Calculations on YMgZr2Ir4 in R-3m with r²SCAN yield a calculated Eg^SOC of 0.00 eV.